Computed values

- C10H8Br2CdCl2N2 in P2_1/c: r2SCAN+rVV10 effective electron mass at 13° to the ab-plane normal 3.3 m₀, electron mass 13° off the a-axis 3.9 m₀, electron m* (∥ b) 38 m₀
- Rb2Sn(OH)6 in R-3: DFT (r2SCAN) electron effective mass in the ab plane 0.44 m₀, m_e*[001] 0.42 m₀
- KIrZnH6 in P312: DFT (r2SCAN) electron effective mass in the ab plane 0.80 m₀, m_e*[001] 0.95 m₀
- Cs5SbS4F2 in Amm2: r2SCAN+rVV10 m_e* along a 0.68 m₀, m_e*[001] 1.2 m₀, electron m* (∥ b) 1.7 m₀
- NaLi2IrCl8 in P-1: r2SCAN+rVV10 electron effective mass at 21° from [1−10] 7.7 m₀, electron effective mass at 12° from the c axis 13 m₀, electron effective mass at 21° from [11−1] 38 m₀
- Ba7Nb3O15 in P1: DFT (r2SCAN) m_e* along a 3.5 m₀
- Lu3NbO7 in P-1: DFT (r2SCAN) electron effective mass at 16° from the c axis 1.2 m₀, electron effective mass m* along a direction tilted 17° from the reciprocal axis b* 2.6 m₀
- RbGa3(SeO3)2F6 in P6_3mc: DFT (r2SCAN) electron effective mass in the ab plane 3.9 m₀, m_e*[001] 6.7 m₀
- Li2AgBr2Cl in Cmc21: r2SCAN+rVV10 m_e*[001] 0.43 m₀, m_e* along a 0.44 m₀, electron m* (∥ b) 0.45 m₀
- Cd2PAt in I-42d: r2SCAN+rVV10 electron effective mass in the ab plane 0.10 m₀, m_e*[001] 0.12 m₀
- Ti3GeO7 in P2_1/m: r2SCAN+U electron m* (∥ b) 0.86 m₀, m_e* along a 4.4 m₀, effective mass of electrons along the ab-plane normal 43 m₀
- Cs4AuI2Cl in P2/m: r2SCAN+rVV10 electron effective mass at 2° from [101] 0.44 m₀, electron m* (∥ b) 0.55 m₀, electron effective mass at 2° from [10−1] 5.1 m₀
- CaLaCuSe2S in Cmcm: DFT (r2SCAN) m_e* along a 0.45 m₀, m_e*[001] 1.2 m₀, electron m* (∥ b) 1.3 m₀
- InWO4F in C2/m: DFT (r2SCAN) electron m* (∥ b) 1.7 m₀, effective electron mass at 15° to the ab-plane normal 2.4 m₀, electron mass 15° off the a-axis 18 m₀
- MgAs2Se4 in R-3m: r2SCAN+rVV10 electron effective mass in the ab plane 0.13 m₀, m_e*[001] 1.8 m₀
- Bi12FeO20 in I222: r2SCAN+U electron m* (∥ b) 20 m₀, m_e*[001] 29 m₀, m_e* along a 37 m₀